{"formula": "reaction Mo((CH3)3CN)2(N(CH3)2)2* → Mo(CH3C(CH2)(CH3)N)((CH3)3CN)(N(CH3)2)2* + H* on Mo(110) precovered with 2.3 (CH3)3CN per nm²", "case": "slab area 1.75 × 10⁻¹⁴ cm² per cell", "xc": "harmonic transition-state theory on RPBE//rev-vdW-DF2", "remark": "may be too fast, as any rise to the separated fragments isn't counted; the reactant is unbound in this method, so this means little", "log10 of the forward rate constant in s⁻¹ at 200 °C": 7.5, "log10 of the forward rate constant in s⁻¹ at 300 °C": 8.5, "log10 of the forward rate constant in s⁻¹ at 400 °C": 9.2}
{"formula": "splitting of adsorbed IrF into iridium and fluorine adatoms on the (111) face of iridium already covered with 7.8 oxygen atoms per square nanometer", "case": "slab area 1.03 × 10⁻¹⁴ cm² per cell", "xc": "harmonic transition-state theory on r2SCAN+rVV10//rev-vdW-DF2", "remark": "the same calculation in rev-vdW-DF2 missed its lab check on clean surfaces' barriers; the barrier may be too high, as the path starts above the reactants' lowest state", "log10 of the forward rate constant in s⁻¹ at 200 °C": 1.7, "log10 of the forward rate constant in s⁻¹ at 300 °C": 3.6, "log10 of the forward rate constant in s⁻¹ at 400 °C": 4.9, "lg(k_rev/s⁻¹) at 300 °C, site-normalised, unit coverages": 6.3}
{"formula": "C2_ads → 2 C_ads on TaSi2(10-12) (Si-term.)", "xc": "harmonic transition-state theory on optB88-vdW//rev-vdW-DF2", "remark": "the same calculation in rev-vdW-DF2 missed its lab check on barriers; the saddle has no imaginary mode on a rigid slab", "log10 of the forward rate constant in s⁻¹ at 200 °C": 0.5, "log10 of the forward rate constant in s⁻¹ at 300 °C": 2.7, "log10 of the forward rate constant in s⁻¹ at 400 °C": 4.3}
{"formula": "*CH3C → *CH2C + *H over Ru(10-15)", "xc": "harmonic transition-state theory on optB88-vdW//rev-vdW-DF2", "remark": "the same calculation in rev-vdW-DF2 missed its lab check on barriers", "log10 of the forward rate constant in s⁻¹ at 200 °C": 8.3, "log10 of the forward rate constant in s⁻¹ at 300 °C": 9.0, "log10 of the forward rate constant in s⁻¹ at 400 °C": 9.5, "lg(k_rev/s⁻¹) at 300 °C, site-normalised, unit coverages": 4.9}
{"formula": "CH3C* ⟶ CH2C* + H* dissociation on the mixed Ru/Si-terminated (110) facet of RuSi (CsCl type)", "xc": "harmonic transition-state theory on rev-vdW-DF2", "remark": "this method missed its lab check on barriers", "log10 of the forward rate constant in s⁻¹ at 200 °C": 8.7, "log10 of the forward rate constant in s⁻¹ at 300 °C": 9.4, "log10 of the forward rate constant in s⁻¹ at 400 °C": 9.9, "lg(k_rev/s⁻¹) at 300 °C, site-normalised, unit coverages": 9.0}
{"formula": "the reaction Me-amd* → CH3NC(CH3)NCH2* + H* on Al/Ni-terminated NiAl(110)", "case": "Me-amd: N,N'-dimethylacetamidinate", "xc": "harmonic transition-state theory on rev-vdW-DF2", "remark": "this method missed its lab check on barriers", "log10 of the forward rate constant in s⁻¹ at 200 °C": 2.5, "log10 of the forward rate constant in s⁻¹ at 300 °C": 4.3, "log10 of the forward rate constant in s⁻¹ at 400 °C": 5.5, "lg(k_rev/s⁻¹) at 300 °C, site-normalised, unit coverages": 5.8}
{"formula": "the reaction Al(CH3CH(CH2)CH3)F2* → Al(CH3CH(CH2)CH3)F* + F* on Al/Ir-terminated IrAl(110)", "xc": "harmonic transition-state theory on optB88-vdW//rev-vdW-DF2", "remark": "the same calculation in rev-vdW-DF2 missed its lab check on barriers", "log10 of the forward rate constant in s⁻¹ at 200 °C": 5.0, "log10 of the forward rate constant in s⁻¹ at 300 °C": 6.4, "log10 of the forward rate constant in s⁻¹ at 400 °C": 7.5, "lg(k_rev/s⁻¹) at 300 °C, site-normalised, unit coverages": 11.8, "common logarithm of the reaction probability per molecule striking the surface from the gas at 300 °C": 0.0}
{"formula": "Si2Cl6* dissociation into SiCl2SiCl3* and Cl* on the Si-terminated C49-TiSi2(021) surface (a < c < b)", "xc": "harmonic transition-state theory on RPBE//rev-vdW-DF2", "remark": "the reactant is unbound in this method, so this means little", "log10 of the forward rate constant in s⁻¹ at 200 °C": 3.0, "log10 of the forward rate constant in s⁻¹ at 300 °C": 4.6, "log10 of the forward rate constant in s⁻¹ at 400 °C": 5.8}
{"formula": "the reaction BN(C(CH3)(NCH3))(CH3)* → Me-amd* + B* on Cu(111)", "case": "Me-amd: N,N'-dimethylacetamidinate", "xc": "harmonic transition-state theory on r2SCAN+rVV10//rev-vdW-DF2", "remark": "the same calculation in rev-vdW-DF2 missed its lab check on barriers", "log10 of the forward rate constant in s⁻¹ at 200 °C": -8.4, "log10 of the forward rate constant in s⁻¹ at 300 °C": -4.8, "log10 of the forward rate constant in s⁻¹ at 400 °C": -2.2, "lg(k_rev/s⁻¹) at 300 °C, site-normalised, unit coverages": 9.9}
{"formula": "elementary step SiF2CH3* + * → CH3* + SiF2* on Si-terminated NiSi2(111)", "xc": "harmonic transition-state theory on r2SCAN+rVV10//rev-vdW-DF2", "remark": "the same calculation in rev-vdW-DF2 missed its lab check on barriers", "log10 of the forward rate constant in s⁻¹ at 200 °C": -4.7, "log10 of the forward rate constant in s⁻¹ at 300 °C": -1.8, "log10 of the forward rate constant in s⁻¹ at 400 °C": 0.3, "lg(k_rev/s⁻¹) at 300 °C, site-normalised, unit coverages": 0.8}
{"formula": "the reaction C2H2* → CHC* + H* on Si-terminated PtSi(011) (axes b < a < c)", "xc": "harmonic transition-state theory on optB88-vdW//rev-vdW-DF2", "remark": "the same calculation in rev-vdW-DF2 missed its lab check on barriers", "log10 of the forward rate constant in s⁻¹ at 200 °C": -7.5, "log10 of the forward rate constant in s⁻¹ at 300 °C": -3.6, "log10 of the forward rate constant in s⁻¹ at 400 °C": -0.9, "lg(k_rev/s⁻¹) at 300 °C, site-normalised, unit coverages": -0.7, "common logarithm of the reaction probability per molecule striking the surface from the gas at 300 °C": -1.3}
{"formula": "*CH3N(CH3)CH2CN(CH3)CH3 → *CH3N(CH2)CH2CN(CH3)CH3 + *H over Ni(111)", "xc": "harmonic transition-state theory on optB88-vdW//rev-vdW-DF2", "remark": "the same calculation in rev-vdW-DF2 missed its lab check on barriers", "log10 of the forward rate constant in s⁻¹ at 200 °C": 5.2, "log10 of the forward rate constant in s⁻¹ at 300 °C": 6.5, "log10 of the forward rate constant in s⁻¹ at 400 °C": 7.5, "lg(k_rev/s⁻¹) at 300 °C, site-normalised, unit coverages": 5.4}
{"formula": "TiNBr_ad → TiN_ad + Br_ad on the (100) facet of TiN terminated by both N and Ti", "xc": "harmonic transition-state theory on optB88-vdW//rev-vdW-DF2", "remark": "the same calculation in rev-vdW-DF2 missed its lab check on barriers", "log10 of the forward rate constant in s⁻¹ at 200 °C": 1.3, "log10 of the forward rate constant in s⁻¹ at 300 °C": 3.2, "log10 of the forward rate constant in s⁻¹ at 400 °C": 4.6, "lg(k_rev/s⁻¹) at 300 °C, site-normalised, unit coverages": 12.0}
{"formula": "the reaction Rh(MeCp)* + H* → Rh* + MeCpH* on Rh(211)", "case": "MeCpH: 1-methylcyclopentadiene", "xc": "harmonic transition-state theory on optB88-vdW//rev-vdW-DF2", "remark": "the same calculation in rev-vdW-DF2 missed its lab check on barriers; the saddle is only one stage's, and another may be higher; the barrier may be too low, as DFT didn't follow the whole path; DFT didn't follow the whole path", "log₁₀(k_1/s⁻¹), forward step, per site with θ = 1 for each adsorbed reactant, T = 200 °C": -3.8, "log₁₀(k_1/s⁻¹), forward step, per site with θ = 1 for each adsorbed reactant, T = 300 °C": -1.1, "log₁₀(k_1/s⁻¹), forward step, per site with θ = 1 for each adsorbed reactant, T = 400 °C": 0.9, "lg(k_rev/s⁻¹) at 300 °C, site-normalised, unit coverages": 2.8}
{"formula": "dissociation of Si3H8* into SiH3SiHSiH3* and H* on the Si-terminated TiSi(210) surface (lattice parameters b < c < a)", "xc": "harmonic transition-state theory on optB88-vdW//rev-vdW-DF2", "remark": "the same calculation in rev-vdW-DF2 missed its lab check on barriers; an adsorbate has partly split; it probably has a faster way to split", "log10 of the forward rate constant in s⁻¹ at 200 °C": 7.2, "log10 of the forward rate constant in s⁻¹ at 300 °C": 8.3, "log10 of the forward rate constant in s⁻¹ at 400 °C": 9.0}
{"formula": "the reaction Mo((CH3)3CN)(N(CH3)2)2* → Mo((CH3)3CN)(N(CH3)2)* + N(CH3)2* on Si-terminated Mo3Si(110)", "xc": "harmonic transition-state theory on rev-vdW-DF2", "remark": "this method missed its lab check on barriers", "log10 of the forward rate constant in s⁻¹ at 200 °C": 9.8, "log10 of the forward rate constant in s⁻¹ at 300 °C": 10.3, "log10 of the forward rate constant in s⁻¹ at 400 °C": 10.7, "lg(k_rev/s⁻¹) at 300 °C, site-normalised, unit coverages": 4.0}
{"formula": "the reaction PH3* → PH2* + H* on Mo/N-terminated β-Mo2N(001)", "xc": "harmonic transition-state theory on r2SCAN+rVV10//rev-vdW-DF2", "remark": "the same calculation in rev-vdW-DF2 missed its lab check on barriers; the saddle is mainly another motion than the bond's breaking", "log10 of the forward rate constant in s⁻¹ at 200 °C": 11.0, "log10 of the forward rate constant in s⁻¹ at 300 °C": 11.1, "log10 of the forward rate constant in s⁻¹ at 400 °C": 11.2, "lg(k_rev/s⁻¹) at 300 °C, site-normalised, unit coverages": 2.4, "common logarithm of the reaction probability per molecule striking the surface from the gas at 300 °C": 0.0}
{"formula": "elementary step CH3CH2CH3* → CH3CHCH3* + H* at the Ni/Si-terminated (111) surface of NiSi", "xc": "harmonic transition-state theory on r2SCAN+rVV10//rev-vdW-DF2", "remark": "the same calculation in rev-vdW-DF2 missed its lab check on barriers", "log10 of the forward rate constant in s⁻¹ at 200 °C": 2.5, "log10 of the forward rate constant in s⁻¹ at 300 °C": 4.1, "log10 of the forward rate constant in s⁻¹ at 400 °C": 5.3, "lg(k_rev/s⁻¹) at 300 °C, site-normalised, unit coverages": -4.6, "common logarithm of the reaction probability per molecule striking the surface from the gas at 300 °C": -8.0}
{"formula": "Al(N(CH3)2)(Me-amd)* → Al(N(CH3)2)* + Me-amd* on the Al/Co-terminated CoAl(110) surface", "case": "Me-amd: N,N'-dimethylacetamidinate", "xc": "harmonic transition-state theory on rev-vdW-DF2", "remark": "this method missed its lab check on barriers", "log10 of the forward rate constant in s⁻¹ at 200 °C": 5.9, "log10 of the forward rate constant in s⁻¹ at 300 °C": 6.9, "log10 of the forward rate constant in s⁻¹ at 400 °C": 7.7, "lg(k_rev/s⁻¹) at 300 °C, site-normalised, unit coverages": 8.7}
{"formula": "elementary step NH3(ads) + O(ads) → NH2(ads) + OH(ads) on tetragonal MoSi2(112) with Si termination", "xc": "harmonic transition-state theory on optB88-vdW//rev-vdW-DF2", "remark": "the same calculation in rev-vdW-DF2 missed its lab check on barriers; the surface itself rearranges; the barrier may be too low, as DFT didn't follow the whole path; a lower minimum lies just before the saddle", "log₁₀(k_1/s⁻¹), forward step, per site with θ = 1 for each adsorbed reactant, T = 200 °C": 10.8, "log₁₀(k_1/s⁻¹), forward step, per site with θ = 1 for each adsorbed reactant, T = 300 °C": 11.0, "log₁₀(k_1/s⁻¹), forward step, per site with θ = 1 for each adsorbed reactant, T = 400 °C": 11.1}
{"formula": "PH* → H* + P* step on Si-terminated RhSi(011), a MnP-type structure indexed with b < a < c", "xc": "harmonic transition-state theory on r2SCAN+rVV10//rev-vdW-DF2", "remark": "the same calculation in rev-vdW-DF2 missed its lab check on barriers", "log10 of the forward rate constant in s⁻¹ at 200 °C": 9.0, "log10 of the forward rate constant in s⁻¹ at 300 °C": 9.7, "log10 of the forward rate constant in s⁻¹ at 400 °C": 10.2, "lg(k_rev/s⁻¹) at 300 °C, site-normalised, unit coverages": 6.7}
{"formula": "step Nb(CH3)3Cl2* + H* → Nb(CH3)3Cl* + HCl* on NbSi2(10-12) with Si termination", "xc": "harmonic transition-state theory on optB88-vdW//rev-vdW-DF2", "remark": "the same calculation in rev-vdW-DF2 missed its lab check on barriers; a lower path, on which other bonds change too, may exist", "log₁₀(k_1/s⁻¹), forward step, per site with θ = 1 for each adsorbed reactant, T = 200 °C": -5.0, "log₁₀(k_1/s⁻¹), forward step, per site with θ = 1 for each adsorbed reactant, T = 300 °C": -1.7, "log₁₀(k_1/s⁻¹), forward step, per site with θ = 1 for each adsorbed reactant, T = 400 °C": 0.7, "lg(k_rev/s⁻¹) at 300 °C, site-normalised, unit coverages": 5.3}
{"formula": "CH3CH(CH3)CH3* formation via Ti(CH3CH(CH2)CH3)(CH3)Cl2* + H* → Ti(CH3)Cl2* + CH3CH(CH3)CH3* on the Al3Ti(110) surface terminated by aluminum", "xc": "harmonic transition-state theory on r2SCAN+rVV10//rev-vdW-DF2", "remark": "the same calculation in rev-vdW-DF2 missed its lab check on barriers", "log₁₀(k_1/s⁻¹), forward step, per site with θ = 1 for each adsorbed reactant, T = 200 °C": 4.0, "log₁₀(k_1/s⁻¹), forward step, per site with θ = 1 for each adsorbed reactant, T = 300 °C": 5.7, "log₁₀(k_1/s⁻¹), forward step, per site with θ = 1 for each adsorbed reactant, T = 400 °C": 6.8}
{"formula": "the reaction SiCl2N(C(CH3)(NCH3))(CH3)* → Me-amd* + SiCl2* on Si-terminated CoSi2(111)", "case": "Me-amd: N,N'-dimethylacetamidinate", "xc": "harmonic transition-state theory on RPBE//rev-vdW-DF2", "log10 of the forward rate constant in s⁻¹ at 200 °C": 3.8, "log10 of the forward rate constant in s⁻¹ at 300 °C": 5.3, "log10 of the forward rate constant in s⁻¹ at 400 °C": 6.3, "lg(k_rev/s⁻¹) at 300 °C, site-normalised, unit coverages": 5.6}
{"formula": "surface reaction CH3NH_ads → CH3_ads + NH_ads at the Hf/N-terminated (100) surface of HfN", "xc": "harmonic transition-state theory on r2SCAN+rVV10//rev-vdW-DF2", "remark": "the same calculation in rev-vdW-DF2 missed its lab check on barriers; the program warned about an electronic state", "log10 of the forward rate constant in s⁻¹ at 200 °C": -7.8, "log10 of the forward rate constant in s⁻¹ at 300 °C": -4.0, "log10 of the forward rate constant in s⁻¹ at 400 °C": -1.3, "lg(k_rev/s⁻¹) at 300 °C, site-normalised, unit coverages": -9.8}
{"formula": "reaction Rh(CH3CH(CH2)CH3)(CO)2* → Rh(CH3C(CH2)CH3)(CO)2* + H* on Al/Rh-terminated RhAl(110)", "xc": "harmonic transition-state theory on optB88-vdW//rev-vdW-DF2", "remark": "the same calculation in rev-vdW-DF2 missed its lab check on barriers; the barrier may be too low, as DFT didn't follow the whole path", "log10 of the forward rate constant in s⁻¹ at 200 °C": 10.1, "log10 of the forward rate constant in s⁻¹ at 300 °C": 10.6, "log10 of the forward rate constant in s⁻¹ at 400 °C": 11.0, "lg(k_rev/s⁻¹) at 300 °C, site-normalised, unit coverages": 2.7}
{"formula": "reaction W(N(CH3)2)* + H* → W* + HN(CH3)2* on Si-terminated tetragonal WSi2(112)", "xc": "harmonic transition-state theory on optB88-vdW//rev-vdW-DF2", "remark": "the same calculation in rev-vdW-DF2 missed its lab check on barriers; only an estimate, as no saddle converged", "log₁₀(k_1/s⁻¹), forward step, per site with θ = 1 for each adsorbed reactant, T = 200 °C": -8.5, "log₁₀(k_1/s⁻¹), forward step, per site with θ = 1 for each adsorbed reactant, T = 300 °C": -4.8, "log₁₀(k_1/s⁻¹), forward step, per site with θ = 1 for each adsorbed reactant, T = 400 °C": -2.2, "lg(k_rev/s⁻¹) at 300 °C, site-normalised, unit coverages": 7.4}
{"formula": "Ta(CH3O)3(NH2)* → Ta(CH3O)3* + NH2* on the N-terminated ε-TaN(10-11) surface", "xc": "harmonic transition-state theory on optB88-vdW//rev-vdW-DF2", "remark": "the same calculation in rev-vdW-DF2 missed its lab check on barriers", "log10 of the forward rate constant in s⁻¹ at 200 °C": 6.2, "log10 of the forward rate constant in s⁻¹ at 300 °C": 7.7, "log10 of the forward rate constant in s⁻¹ at 400 °C": 8.8, "lg(k_rev/s⁻¹) at 300 °C, site-normalised, unit coverages": 4.4}
{"formula": "the reaction AlCl2I* → AlCl2* + I* on Al-terminated θ-CuAl2(001)", "xc": "harmonic transition-state theory on r2SCAN+rVV10//rev-vdW-DF2", "remark": "the same calculation in rev-vdW-DF2 missed its lab check on barriers", "log10 of the forward rate constant in s⁻¹ at 200 °C": 9.2, "log10 of the forward rate constant in s⁻¹ at 300 °C": 9.8, "log10 of the forward rate constant in s⁻¹ at 400 °C": 10.2, "lg(k_rev/s⁻¹) at 300 °C, site-normalised, unit coverages": 8.5, "common logarithm of the reaction probability per molecule striking the surface from the gas at 300 °C": 0.0}
{"formula": "the reaction Al(CH3CH(CH3)O)Cl* → AlCl* + CH3CH(CH3)O* on Al-terminated γ-TiAl(110)", "xc": "harmonic transition-state theory on r2SCAN+rVV10//rev-vdW-DF2", "remark": "the same calculation in rev-vdW-DF2 missed its lab check on barriers; the slab's lower magnetic state isn't used", "log10 of the forward rate constant in s⁻¹ at 200 °C": 4.7, "log10 of the forward rate constant in s⁻¹ at 300 °C": 6.0, "log10 of the forward rate constant in s⁻¹ at 400 °C": 7.0, "lg(k_rev/s⁻¹) at 300 °C, site-normalised, unit coverages": 9.1}
{"formula": "reaction Al(N(CH3)2)2(Cp)* → Al(N(CH3)2)(Cp)* + N(CH3)2* on Al-terminated Al3Ta(110)", "xc": "harmonic transition-state theory on rev-vdW-DF2", "remark": "this method missed its lab check on barriers", "log10 of the forward rate constant in s⁻¹ at 200 °C": 7.2, "log10 of the forward rate constant in s⁻¹ at 300 °C": 8.3, "log10 of the forward rate constant in s⁻¹ at 400 °C": 9.0, "lg(k_rev/s⁻¹) at 300 °C, site-normalised, unit coverages": 6.5, "common logarithm of the reaction probability per molecule striking the surface from the gas at 300 °C": 0.0}
{"formula": "reaction Ir(CH3C(O)CHC(CH2)O)(acac)2* → Ir(acac)2* + CH3C(O)CHC(CH2)O* on Si-terminated IrSi(011) (axes b < a < c)", "case": "acac: acetylacetonate", "xc": "harmonic transition-state theory on RPBE//rev-vdW-DF2", "remark": "the barrier may be too low, as DFT didn't follow the whole path; DFT didn't follow the whole path", "log10 of the forward rate constant in s⁻¹ at 200 °C": -2.1, "log10 of the forward rate constant in s⁻¹ at 300 °C": 0.5, "log10 of the forward rate constant in s⁻¹ at 400 °C": 2.3, "lg(k_rev/s⁻¹) at 300 °C, site-normalised, unit coverages": -24.6}